Simulation summary

SnAlF5 (P2_1) by DFT (r2SCAN) → atomic volume 13.4 Å³/atom
Rb6ZnS4 (P63mc) by DD-r²SCANH with spin-orbit coupling → minimum direct energy gap less the fundamental gap with the dielectric-dependent hybrid DD-r²SCANH 0.00 eV
CdK6Te4 (P6_3mc) by r²SCAN+rVV10 (remark: without LO-TO splitting) → highest Γ-point phonon frequency 153 cm⁻¹
BiSn2K2As (Pmn2_1) by hybrid DFT (HSE06) → E_form -0.35 eV per atom
MnZrNaH6 (P6_3mc) by DFT (r2SCAN) → mass density 4.21 g/cm^3, decomposition energy ΔE_d (compound minus competing phases) 27 meV atom⁻¹, E_coh 2.98 eV per atom
GaAsO4 (gallium(III) arsenate) (P-43n) by hybrid DFT (HSE06) → E_form -1.56 eV per atom; vs experiment: GaAsO4 (P3121): formation enthalpy -240.6 kcal/mol, or -1.739 eV/atom (298 K)
GaSrGe (P-6m2) by DFT (r2SCAN) → E_form -0.62 eV per atom
Cd2MnP2 (C2/m) by hybrid DFT (HSE06) → calculated direct band gap 1.24 eV
In2LiPS2 (P-4m2) by r²SCAN+rVV10 → magnetic moment per atom 0.00 μB per atom
Mg2AuSn2 (P-4m2), wavelength: 633, thickness: 10 by PBEsol, for the best-conducting or the mean polarisation → energy of the first plasmon for the polarisation of highest conductivity or averaged over polarisations 12.01 eV
RbTh2P3O12 (R-3c) by DFT (r2SCAN) → mass density 4.31 g/cm^3, decomposition energy ΔE_d (compound minus competing phases) 47 meV atom⁻¹, E_coh 6.25 eV per atom; vs experiment: RbTh2P3O12 (monoclinic, Cc): density 5.804 g/cm³ (X-ray diffraction)
K2LaAu2Se2 (R-3m) by r²SCAN, from the Fermi surface → direction-averaged plasma frequency 2.66 eV